formula  case  method  remark  Hf-177 isotropic HFCC [MHz]  dipolar ¹⁷⁷Hf hyperfine coupling constant T (A∥ = a_iso + 2T) [MHz]
baddeleyite-type HfO2  silicon-oxygen pair (Si_Hf–O_i), charge +1, spin 1/2, about C1 symmetry, nucleus: Hf with 8 O at 2.03 to 2.68 Å, 2.68 Å from the atom with the most spin  r2SCAN on HSE06 geometries  the isotropic part lacks core polarization  -4.16  -0.20